With r2SCAN, we obtain for a near-interface H interstitial at Al2O3 on Al0.25Ga0.75N(0001) (1.4 Å into the amorphous Al2O3 from interface 1, the Ga face, (0001), of Al0.25Ga0.75N against Al2O3, bonded to 1 H at charge +1, bonded to 1 Al + 1 Ga at charge -1) (remark: one site in one model; shallow levels aren't counted; the defect moves or rebonds away from this site; its depth differs with its charge) a charge state with minimum formation energy at the Al0.25Ga0.75N VBM of 1 e and a charge state with the lowest formation energy for E_F at the CBM of Al0.25Ga0.75N of -1 e. Calculations on a vacant N site near the interface of Si3N4 on both polar faces of Al0.25Ga0.75N (a-Si3N4/Al0.25Ga0.75N(000-1) N-face, interface 2, 1.4 Å into the a-Si3N4, site bonded to 3 Si) with HSE06 (remark: one site in one model; shallow levels aren't counted) yield a charge state with minimum formation energy at the Al0.25Ga0.75N VBM of 1 e and a charge state with the lowest formation energy for E_F at the CBM of Al0.25Ga0.75N of -1 e.